HSE06 hybrid DFT gives Sr_Hf-Y_Hf in ferroelectric orthorhombic hafnia (lowest-energy configuration for each charge state) (remark: not checked against measurements) a ΔE_form at ε_vol = -1.5% (hydrostatic), q = -1, E_F at VBM of 429 meV, a ΔE_form at ε_vol = +1.5% (hydrostatic), q = -1, E_F at VBM of -416 meV, a strain-induced shift in formation energy under -2% in-plane biaxial strain on (001), q = -1, E_F = E_VBM of 614 meV, a strain-induced shift in formation energy under +2% in-plane biaxial strain on (001), q = -1, E_F = E_VBM of -619 meV, a formation energy change ΔE_form at the VBM for defect charge -1 (uniaxial stress ∥ [100], -1% strain) of 108 meV and a formation energy change ΔE_form at the VBM for defect charge -1 (uniaxial stress ∥ [100], +1% strain) of -107 meV.